DFT results

Li$_2$AgAsSeS$_3$ (space group No. 8), biaxial ε$_∥$ = +2.4%, (100) plane | GGA-PBEsol | strain-induced change in total energy: 4.687 meV atom⁻¹ | mean in-plane stress σ$_∥$ (positive = tensile): 1.526 GPa
Ca2TcO4 (space group I4/mmm) | GGA-PBEsol | mean density of states in a window of roughly ±0.2 eV centred on E$_F$: 0.288 states/eV per atom
Mg4Ge3Se5Te2 (space group R3m), -1% biaxial strain in the (0001) plane | r²SCAN | hole eff. mass (directional harmonic avg.): 0.734 mₑ | strain-induced change in total energy: 1.797 meV atom⁻¹ | mean in-plane stress σ$_∥$ (positive = tensile): -1.230 GPa
CoAu5Ga2Bi2 (space group P3m1) | DFT-LDA | mean density of states in a window of roughly ±0.2 eV centred on E$_F$: 0.470 states/eV per atom
Pd$_2$Cd (space group No. 194) | GGA-PBEsol | mean density of states in a window of roughly ±0.2 eV centred on E$_F$: 0.347 states/eV per atom | polycrystalline shear modulus in the Voigt-Reuss-Hill approximation: 30.17 GPa | Hill Young's modulus E$_H$: 84.85 GPa | elastic stiffness c11: 231.0 GPa | elastic stiffness c12: 156.4 GPa | elastic stiffness c13: 67.90 GPa
KAgC$_2$N$_2$ (space group No. 166) | HSE06+BSE | E$_b$^exc of the direct-exciton ground state: 1.719 eV | lowest bright exciton energy: 2.998 eV | strong optical absorption onset E$_{onset}$ at 10 μm⁻¹: 2.825 eV | R at 589 nm: 8.336 % | refractive index at 589 nm: 1.812; vs experiment: KAgC2N2 (P-31c): refractive index = 1.63 (at 589 nm, along c, 298 K)
CCl3F3Si (space group C2/m) | DD-r2SCANH | calculated E$_{gap}$: 10.5 eV
Ni$_7$Cd (space group No. 225) | GGA-PBEsol | total magnetic moment per atom: 0.4 μ_B/atom
lead(II,IV) oxide (space group No. 55), under uniaxial strain of +1% in the [100] direction | r2SCAN+rVV10 | hole eff. mass (directional harmonic avg.): 0.475 mₑ | strain-induced change in total energy: 0.357 meV atom⁻¹ | σ (uniaxial, tension positive): 0.626 GPa
Ti$_5$Sn (space group No. 65) | HSE | formation enthalpy: -0.2 eV atom⁻¹
Cs2HfBr5I (space group I4mm), +1% biaxial strain in the (110) plane | MACE-MPA-0+D3(BJ) (machine-learned potential) | strain-induced change in total energy: 0.571 meV atom⁻¹ | mean in-plane stress σ$_∥$ (positive = tensile): 0.234 GPa
ScRuZn$_5$ (space group No. 123), biaxial ε$_∥$ = -2.4%, (001) plane | MACE-MPA-0 (machine-learned potential) (remark: doubtful: it relaxed to a cell whose proportions differ from the given one's by over 8%) | strain-induced change in total energy: 2.745 meV atom⁻¹ | mean in-plane stress σ$_∥$ (positive = tensile): -0.881 GPa
Fe$_9$Al$_2$Si (space group No. 164) | GGA-PBEsol | formation enthalpy: -0.2 eV atom⁻¹
C$_{22}$H$_{12}$Se$_2$ (space group No. 1) | HSE06+D3(BJ) | calculated E$_{gap}$: 1.8 eV
Pt3O4 (space group Pm-3n) | r²SCAN | mean density of states in a window of roughly ±0.4 eV centred on E$_F$: 0.619 states/eV per atom
SrRu$_2$GeAs (space group No. 8) | PET-OMAD-S (machine-learned potential) | B$_0$: 91 GPa
Hg$_4$Zn$_4$S$_7$Se (space group No. 156) | DFT-LDA | calculated E$_{gap}$: 0.0 eV
Pt$_5$CoAl$_4$ (space group No. 123) | PET-OMat-S (machine-learned potential) | elastic stiffness c44: 71.99 GPa | Poisson's ratio (Hill): 0.371 | longitudinal wave speed c$_L$ in a polycrystal: 4.417 km/s | v$_t$ (polycrystal): 1.999 km/s | elastic-constant Debye temperature T$_D$: 275.8 K
ordered Zr$_{0.75}$Ti$_{0.25}$O$_2$ (space group No. 215), under an applied pressure of 2.5 GPa | TM | volume: 11 Å³/atom
C$_5$H$_4$N$_2$O$_3$Se$_2$ (space group No. 2), under an applied pressure of 1.5 GPa | rVV10 | calculated lowest direct bandgap: 2.077 eV
CrAsSe (space group Pca21), spins up-up-down-down | HLE17 | total magnetic moment per atom: 0.0 μ_B/atom
Ag$_3$CuBr$_8$ (space group No. 166), under an applied pressure of 4 GPa | r²SCAN | volume: 24 Å³/atom
Na3SbSe4 (space group I-43m), on the lattice of Na3SbS4 | GGA-PBEsol | lowest zone-center optical phonon frequency (negative if imaginary): 66.80 cm-1 | signed birefringence (n$_ε$ − n$_ω$): 0.000
CH$_3$SiNO (space group No. 62), cell parameters taken from CH$_3$GeNO | optB86b-vdW | calculated lowest direct bandgap: 5.747 eV